Calculated properties

C₃In₂N₃Zr₈ (space group P-3m1, trigonal), point defect Hf_Zr (next to 6 C), 1 out of 24 by r2SCAN+SOC (remark: doubtful: it includes the strain energy of another functional's geometry) → substitution energy -0.11 eV
Li₂O (space group Pnma, orthorhombic), point defect Au_Li (4-fold site), 1 out of 32 by PET-OMat-S (machine-learned potential) → substitution energy 3.83 eV